Simulation summary

Within a mean-field microkinetic model on rev-vdW-DF2 (worse than guessing on published processes), thermal ALD of HfSi on Si-terminated HfSi(210) (axes b < c < a) from HfCp2Cl2, then SiCl4, then H2 (doses: 10 Pa for 2 s then 100 Pa for 10 s then 100 Pa for 10 s, with 5 s purges) (remark: this model missed its lab check; the model has no sink for the precursor's carbon, so any that stays limits growth; some by-products' volatility is assumed; no growth of HfSi, with solid HfC favoured; that may be false, as this functional puts deposition too far uphill) is found to have a net Hf growth per cycle at 100 °C of 0.00 atoms/nm², a net Si growth per cycle at 100 °C of 0.00 atoms/nm², a net Hf growth per cycle at 400 °C of 0.00 atoms/nm² and a net Si growth per cycle at 400 °C of 0.00 atoms/nm².